Simulation summary

## theta-aluminum(III) oxide (space group C2/m), complex of Hf incorporated on the Al sublattice and Si incorporated on the Al sublattice, charge +1, spin 1/2, on the Al site with 4 O at a mean 1.77 Å and the Al site with 6 O at a mean 1.93 Å, about Cs symmetry, nucleus: Al with 6 O at 1.84 to 2.01 Å, 4.38 Å from the atom with the most spin
r2SCAN on HSE06 geometries results
remark: this charge is never the stable one; the isotropic part lacks core polarization
isotropic ²⁷Al hyperfine coupling a: 35.7 MHz
axial ²⁷Al hyperfine coupling b (A∥ = a + 2b): 1.52 MHz

## aluminium nitride, complex of Li incorporated on the Al sublattice and Sc incorporated on the Al sublattice, charge 0, spin 1, about Cs symmetry, nucleus: Al with 4 N at 1.87 to 1.88 Å, 1.88 Å from the atom with the most spin, mean of 2 alike
HSE06 results
remark: the isotropic part lacks core polarization
isotropic ²⁷Al hyperfine coupling a: -13.6 MHz
axial ²⁷Al hyperfine coupling b (A∥ = a + 2b): 0.46 MHz